## cyclo[CCHCHCHCH]* → cyclo[CCCHCHCH]* + H* on Rh(100)
harmonic transition-state theory on r²SCAN+rVV10//rev-vdW-DF2 results
remark: the same calculation in rev-vdW-DF2 missed its lab check on barriers
log10(k_1/s⁻¹), forward step, T = 200 °C: 8.0
log10(k_1/s⁻¹), forward step, T = 300 °C: 9.0
log10(k_1/s⁻¹), forward step, T = 400 °C: 9.6
base-10 logarithm of the per-site reverse rate constant in s⁻¹ at 300 °C and unit coverages: 8.2